DFT results

HSE06 hybrid DFT run on Ra₃(AsO₄)₂ in R3̄m finished: theoretical Eg = 5.78 eV